| Crystal | System | Functional | Q_Bader(Hf), mean [e] |
|---|---|---|---|
| orthorhombic Pca2₁ Hf0.5Zr0.5O2 | (101) film, -2% epitaxial strain, one Hf16Zr16O64 SQS supercell | r2SCAN+rVV10 | 2.73 |